First-principles data

noncentrosymmetric orthorhombic Pca2₁ polymorph of HfO2, (001) film, -1% epitaxial strain | DFT (LDA) (remark: not checked against measurements) | mean static permittivity (at fixed strain) 20.4 | static permittivity normal to the film (at fixed strain) 20.4 | mean optical permittivity 5.16 | static permittivity along the long axis a (at fixed strain) 18.3 | static permittivity along b (at fixed strain) 22.4 | static permittivity along the polar axis c (at fixed strain) 20.4
rutile TiO2 with 3 substitutional Sc_Ti and 1 interstitial Sc in 12 formula units, lowest-energy ordering found, stress-free lattice, symmetry P1, ideal rutile axes chosen so that a ≤ b, single domain, mechanically clamped response at 0 K | DFT-PBEsol (remark: the same calculation in r2SCAN+rVV10 missed its lab check; the rutile cell can't hold a distortion that may lower it; undoped rutile TiO2 comes out much too soft) | mean static permittivity 56.0 | static permittivity along a 40.2 | static permittivity along b 48.8 | static permittivity along c 78.9
Pca2₁ ZrO2 with 12.5% Te on the cation sites, unstressed, disorder represented by a single Zr28Te4O64 quasirandom cell | r²SCAN+rVV10 | mean static permittivity (at fixed strain) 29.4 | static permittivity along the long axis a (at fixed strain) 31.1 | static permittivity along b (at fixed strain) 30.0 | static permittivity along the polar axis c (at fixed strain) 27.0
P21/c-phase HfO2 doped with tin (6.25% of cations) and containing uncompensated oxygen vacancies (3.12% of oxygen sites), unstressed, disorder represented by a single Hf30Sn2O62 quasirandom cell | DFT-r2SCAN (remark: not checked against measurements) | mean static permittivity (at fixed strain) 18.6 | mean optical permittivity 4.74 | lowest principal static permittivity (at fixed strain) 15.9 | middle principal static permittivity (at fixed strain) 19.3 | highest principal static permittivity (at fixed strain) 20.7
Ti-substituted Hf0.5Zr0.5O2 (monoclinic, P21/c) with a Ti cation fraction of 6.25%, epitaxially strained to the (111) plane of the polar phase at -1% biaxial strain, in its own lowest-energy orientation, single Hf15Zr15Ti2O64 SQS | r²SCAN+rVV10 (remark: not checked against measurements; the monoclinic phase is strongly distorted) | mean static permittivity (at fixed strain) 23.6 | static permittivity normal to the film (at fixed strain, with its long axis at about 55° to the film's normal, its twofold axis at about 55° to the film's normal and the normal within its acute angle) 21.3 | mean optical permittivity 4.81 | lowest principal static permittivity (at fixed strain) 16.4 | middle principal static permittivity (at fixed strain) 23.3 | highest principal static permittivity (at fixed strain) 31.1
monoclinic P21/c HfO2 with 3.12% cation-site Sr doping and 1.56% of O sites vacant for charge compensation, epitaxially strained to the (001) plane of the polar phase at -3% biaxial strain, in its own lowest-energy orientation, single Hf31SrO63 SQS | DFT (LDA) (remark: not checked against measurements) | mean static permittivity (at fixed strain) 16.7 | static permittivity normal to the film (at fixed strain, with its long axis along the film's normal and its twofold axis in the film's plane) 14.6 | mean optical permittivity 5.00 | lowest principal static permittivity (at fixed strain) 14.2 | middle principal static permittivity (at fixed strain) 17.4 | highest principal static permittivity (at fixed strain) 18.4
Ni-substituted polar orthorhombic ZrO2 with Ni on 9.38% of cation sites and 4.69% of the O sites vacant to compensate it, unstressed, disorder represented by a single Zr29Ni3O61 quasirandom cell | DFT-PBEsol | mean static permittivity (at fixed strain) 30.5 | static permittivity along the long axis a (at fixed strain) 23.4 | static permittivity along b (at fixed strain) 27.6 | static permittivity along the polar axis c (at fixed strain) 40.7
rutile TiO2 with 2 Al for Ti and 1 O vacancy in 16 formula units, lowest arrangement found, (110) film at 0% biaxial strain, space group Fmm2, the ideal rutile cell's axes a ≤ b, single domain at 0 K and fixed strain | r²SCAN+rVV10 with PBEsol's Born charges and ε∞ (remark: this method missed its lab check; functionals disagree on whether it's polar; for one orientation of the dopants; the cell is polar, so this may be a frozen ferroelectric's response; undoped rutile TiO2 comes out much too soft) | mean static permittivity 373 | static permittivity normal to the film 128 | static permittivity along a 95.4 | static permittivity along b 95.4 | static permittivity along c 930
Lu/Nb co-doped tetragonal HfO2 (P42/nmc) with 3.12% Lu and 3.12% Nb on the cation sites, unstressed, disorder represented by a single Hf30LuNbO64 quasirandom cell | DFT-r2SCAN (remark: the same calculation in r2SCAN+rVV10 missed its lab check; the atoms moved further after the cell was relaxed, which leaves some stress) | mean static permittivity (at fixed strain) 68.6 | lowest principal static permittivity (at fixed strain) 17.7 | middle principal static permittivity (at fixed strain) 82.4 | highest principal static permittivity (at fixed strain) 105.6
Y-doped tetragonal (P42/nmc) ZrO2 with Y on 6.25% of cation sites and compensating vacancies on 1.56% of O sites, epitaxially strained to the (001) plane of the polar phase at +1% biaxial strain, in its own lowest-energy orientation, single Zr30Y2O63 SQS | DFT (LDA) (remark: the same calculation in r2SCAN+rVV10 missed its lab check) | mean static permittivity (at fixed strain) 47.6 | static permittivity normal to the film (at fixed strain, with its fourfold axis in the film's plane) 58.9 | lowest principal static permittivity (at fixed strain) 21.4 | middle principal static permittivity (at fixed strain) 55.0 | highest principal static permittivity (at fixed strain) 66.5
Yb-substituted polar orthorhombic Hf0.5Zr0.5O2 with Yb on 6.25% of cation sites and 1.56% of the O sites vacant to compensate it, unstressed, disorder represented by a single Hf15Zr15Yb2O63 quasirandom cell | DFT (LDA) | mean static permittivity (at fixed strain) 22.6 | static permittivity along the long axis a (at fixed strain) 19.8 | static permittivity along b (at fixed strain) 24.2 | static permittivity along the polar axis c (at fixed strain) 23.8
noncentrosymmetric orthorhombic Pca2₁ polymorph of Hf0.5Zr0.5O2, (101) film, equibiaxial strain +3%, one SQS realization, cell contents Hf16Zr16O64 | DFT (LDA) (remark: not checked against measurements) | mean static permittivity (at fixed strain) 27.2 | static permittivity normal to the film (at fixed strain) 24.2 | mean optical permittivity 5.33 | static permittivity along the long axis a (at fixed strain) 21.5 | static permittivity along b (at fixed strain) 31.2 | static permittivity along the polar axis c (at fixed strain) 29.0
P21/c monoclinic phase of ZrO2 with Ca dopants on 3.12% of cation sites and Ta co-dopants on 6.25%, unstressed, disorder represented by a single Zr29Ta2CaO64 quasirandom cell | DFT-r2SCAN | mean static permittivity (at fixed strain) 20.5 | lowest principal static permittivity (at fixed strain) 16.7 | middle principal static permittivity (at fixed strain) 21.6 | highest principal static permittivity (at fixed strain) 23.4
polar orthorhombic (Pca21) ZrO2 with La on 12.5% of the cation sites and F on 6.25% of the anion sites, unstressed, disorder represented by a single Zr28La4O60F4 quasirandom cell | DFT-r2SCAN | mean static permittivity (at fixed strain) 26.4 | static permittivity along the long axis a (at fixed strain) 22.6 | static permittivity along b (at fixed strain) 27.5 | static permittivity along the polar axis c (at fixed strain) 29.0
Sc-substituted polar orthorhombic HfO2 with Sc on 6.25% of cation sites and 1.56% of the O sites vacant to compensate it, (111) film, equibiaxial strain +2%, one SQS realization, cell contents Hf30Sc2O63 | DFT-r2SCAN (remark: not checked against measurements) | mean static permittivity (at fixed strain) 24.7 | static permittivity normal to the film (at fixed strain) 22.5 | mean optical permittivity 4.66 | static permittivity along the long axis a (at fixed strain) 20.3 | static permittivity along b (at fixed strain) 26.2 | static permittivity along the polar axis c (at fixed strain) 27.5
tetragonal (P42/nmc) ZrO2 doped with La on 6.25% of the cation sites, with compensating vacancies on 1.56% and uncompensated vacancies on 3.12% of the O sites, unstressed, disorder represented by a single Zr30La2O61 quasirandom cell | DFT-HSE06 (remark: the same calculation in r2SCAN+rVV10 missed its lab check) | mean static permittivity (at fixed strain) 50.6 | lowest principal static permittivity (at fixed strain) 21.8 | middle principal static permittivity (at fixed strain) 54.0 | highest principal static permittivity (at fixed strain) 76.2
ZrO2:Y,Ti (P21/c monoclinic), Y on 6.25% and Ti on 3.12% of cation sites, compensating vacancies on 1.56% of O sites, unstressed, disorder represented by a single Zr29Y2TiO63 quasirandom cell | DFT-HSE06 | mean static permittivity (at fixed strain) 19.3 | lowest principal static permittivity (at fixed strain) 17.0 | middle principal static permittivity (at fixed strain) 19.8 | highest principal static permittivity (at fixed strain) 21.2
Al-doped rutile TiO2 with 2 Al replacing Ti and 1 O vacancy per 16 formula units, lowest arrangement found, (110) film strained 50% of the way to the lattice of IrO2, space group Cm, the ideal rutile cell's axes a ≤ b, single domain at 0 K and fixed strain | DFT (LDA) (remark: the same calculation in r2SCAN+rVV10 missed its lab check; the rutile cell can't hold a distortion that may lower it; for one orientation of the dopants; the cell is polar, so this may be a frozen ferroelectric's response; undoped rutile TiO2 comes out much too soft) | mean static permittivity 81.0 | static permittivity normal to the film 65.5 | static permittivity along a 71.0 | static permittivity along b 71.0 | static permittivity along c 101
perovskite compound CaHfO3, single-domain Pnma film, (001) epitaxy, isotropic in-plane strain 0%, pseudocubic b ≥ a, lattice vectors held fixed, 0 K | r²SCAN+rVV10 with PBEsol's Born charges and ε∞ (remark: not checked against measurements; functionals give different space groups) | mean static permittivity 27.4 | static permittivity normal to the film 23.5 | static permittivity along a 23.2 | static permittivity along b 35.4 | static permittivity along c 23.5
polar orthorhombic (Pca21) HfO2 with Al on 6.25% of the cation sites, Y on 6.25% of the cation sites and compensating vacancies on 3.12% of the O sites, stress-free, one quasi-random Hf28Al2Y2O62 cell | DFT-r2SCAN (remark: the polar phase is strongly distorted; the cell is held, and may deform if free) | mean static permittivity (at fixed strain) 26.8 | static permittivity along the long axis a (at fixed strain) 19.4 | static permittivity along b (at fixed strain) 29.1 | static permittivity along the polar axis c (at fixed strain) 31.8
tetragonal (P42/nmc) Hf0.5Zr0.5O2 with S on 6.25% of the anion sites, unstressed, disorder represented by a single Hf16Zr16O60S4 quasirandom cell | DFT-HSE06 (remark: the same calculation in r2SCAN+rVV10 missed its lab check; the tetragonal cell is distorted, and is tetragonal only on average) | mean static permittivity (at fixed strain) 43.0 | lowest principal static permittivity (at fixed strain) 20.9 | middle principal static permittivity (at fixed strain) 35.9 | highest principal static permittivity (at fixed strain) 72.1
monoclinic P21/c Hf0.75Zr0.25O2 with 3.12% cation-site Sr doping and 1.56% of O sites vacant for charge compensation, unstressed, disorder represented by a single Hf23Zr8SrO63 quasirandom cell | DFT (LDA) | mean static permittivity (at fixed strain) 18.0 | lowest principal static permittivity (at fixed strain) 14.9 | middle principal static permittivity (at fixed strain) 18.8 | highest principal static permittivity (at fixed strain) 20.3
Eu-doped tetragonal (P42/nmc) Hf0.5Zr0.5O2 with Eu on 6.25% of cation sites and compensating vacancies on 1.56% of O sites, unstressed, disorder represented by a single Hf15Zr15Eu2O63 quasirandom cell | DFT-HSE06 (remark: the same calculation in r2SCAN+rVV10 missed its lab check; the tetragonal cell is distorted, and is tetragonal only on average) | mean static permittivity (at fixed strain) 37.0 | lowest principal static permittivity (at fixed strain) 21.4 | middle principal static permittivity (at fixed strain) 41.6 | highest principal static permittivity (at fixed strain) 48.1
P21/c-phase Hf0.5Zr0.5O2 doped with germanium (3.12% of cations) and containing uncompensated oxygen vacancies (1.56% of oxygen sites), unstressed, disorder represented by a single Zr16Hf15GeO63 quasirandom cell | DFT (LDA) (remark: not checked against measurements) | mean static permittivity (at fixed strain) 18.7 | mean optical permittivity 5.21 | lowest principal static permittivity (at fixed strain) 15.7 | middle principal static permittivity (at fixed strain) 19.4 | highest principal static permittivity (at fixed strain) 21.0
Pca2₁ Hf0.25Zr0.75O2 with 3.12% Ce on the cation sites, unstressed, disorder represented by a single Zr24Hf7CeO64 quasirandom cell | DFT-PBEsol | mean static permittivity (at fixed strain) 26.1 | static permittivity along the long axis a (at fixed strain) 22.6 | static permittivity along b (at fixed strain) 28.5 | static permittivity along the polar axis c (at fixed strain) 27.2
rutile TiO2 with 2 La for Ti and 1 O vacancy in 8 formula units, lowest arrangement found, (101) film clamped to the lattice of MoO2, space group P1, the ideal rutile cell's axes, single domain at 0 K and fixed strain | DFT-PBEsol (remark: the same calculation in r2SCAN+rVV10 missed its lab check; the rutile cell is probably only metastable; the rutile cell is partly reconstructed; for one orientation of the dopants; undoped rutile TiO2 comes out much too soft) | mean static permittivity 24.2 | static permittivity normal to the film 32.2 | static permittivity along a 22.5 | static permittivity along b 21.0 | static permittivity along c 29.1
Ni-doped tetragonal (P42/nmc) HfO2 with Ni on 3.12% of cation sites and compensating vacancies on 1.56% of O sites, unstressed, disorder represented by a single Hf31NiO63 quasirandom cell | DFT-PBEsol (remark: the same calculation in r2SCAN+rVV10 missed its lab check; the tetragonal cell is distorted, and is tetragonal only on average; the cell is held, and may deform if free; functionals disagree widely) | mean static permittivity (at fixed strain) 71.6 | lowest principal static permittivity (at fixed strain) 20.3 | middle principal static permittivity (at fixed strain) 41.6 | highest principal static permittivity (at fixed strain) 152.8
polar orthorhombic (Pca21) ZrO2 with Sc on 6.25% of the cation sites, compensating vacancies on 1.56% of the O sites and uncompensated vacancies on 1.56% of the O sites, stress-free, one quasi-random Zr30Sc2O62 cell | DFT-PBEsol (remark: not checked against measurements) | mean static permittivity (at fixed strain) 26.6 | mean optical permittivity 5.70 | static permittivity along the long axis a (at fixed strain) 22.4 | static permittivity along b (at fixed strain) 28.2 | static permittivity along the polar axis c (at fixed strain) 29.2
a (110) superlattice of perovskite SrTiO3 and BaZrO3, 2 and 2 cation planes in turn, stress-free, space group P2, pseudocubic axes a ≤ b, single domain at 0 K and fixed strain | r²SCAN+rVV10 with PBEsol's Born charges and ε∞ (remark: this method missed its lab check; the cell is polar, so this may be a frozen ferroelectric's response; its symmetry isn't settled; omits the quantum motion that keeps real SrTiO3 non-polar) | mean static permittivity 60.1 | static permittivity normal to the layers 59.9 | static permittivity along a 72.7 | static permittivity along b 75.6 | static permittivity along c 32.1
tetragonal ZrO2 in P42/nmc with Ge at 3.12% of the cation sites and uncompensated O vacancies at 3.12% of the O sites, unstressed, disorder represented by a single Zr31GeO62 quasirandom cell | DFT (LDA) (remark: the same calculation in r2SCAN+rVV10 missed its lab check) | mean static permittivity (at fixed strain) 37.7 | lowest principal static permittivity (at fixed strain) 23.4 | middle principal static permittivity (at fixed strain) 44.1 | highest principal static permittivity (at fixed strain) 45.8
monoclinic P21/c Hf0.5Zr0.5O2 with 18.8% cation-site Ga doping and 4.69% of O sites vacant for charge compensation, unstressed, disorder represented by a single Hf13Zr13Ga6O61 quasirandom cell | DFT (LDA) (remark: the cell is held, and may deform if free) | mean static permittivity (at fixed strain) 18.6 | lowest principal static permittivity (at fixed strain) 17.8 | middle principal static permittivity (at fixed strain) 18.5 | highest principal static permittivity (at fixed strain) 19.4
perovskite SrTiO3 with 1 Al for Ti and 1 interstitial H in 8 formula units, lowest arrangement found, stress-free, space group P1, pseudocubic axes a ≤ b ≤ c, single domain at 0 K and fixed strain | DFT-PBEsol (remark: the same calculation in r2SCAN+rVV10 missed its lab check; a very soft mode makes the permittivity uncertain along one axis; functionals disagree over twofold along one direction; the cell is polar, so this may be a frozen ferroelectric's response; omits the quantum motion that keeps real SrTiO3 non-polar) | mean static permittivity 343 | static permittivity along a 130 | static permittivity along b 107 | static permittivity along c 790